Computed values

crystal; symmetry; functional; result
K2CuP4O12; Cc; r2SCAN+U; "electrons per atom (filled shells, K 3p) 6.0; band centre from the valence band top (filled shells, K 3p) -10.51 eV; electrons per atom (filled shells, Cu 3d) 9.1; band centre from the valence band top (filled shells, Cu 3d) -2.75 eV; electrons per atom (filled shells, P 3p) 1.2; band centre from the valence band top (filled shells, P 3p) -5.65 eV"
MnNi₉Ga₂; No. 123; r²SCAN; "electrons per atom (filled shells, Ga 4p) 2.6; band centre from the Fermi level (filled shells, Ga 4p) -4.34 eV"
K₈Sb₂Te; No. 71; r2SCAN+rVV10; "electrons per atom (filled shells, K 3p) 6.0; band centre from the valence band top (filled shells, K 3p) -14.90 eV; electrons per atom (filled shells, Sb 5s) 1.8; band centre from the valence band top (filled shells, Sb 5s) -7.27 eV; electrons per atom (filled shells, Sb 5p) 4.8; band centre from the valence band top (filled shells, Sb 5p) -0.38 eV"
CsMn(PO₄)₂; No. 12; r2SCAN+U; "electrons per atom (filled shells, O 2p) 4.9; band centre from the valence band top (filled shells, O 2p) -2.78 eV"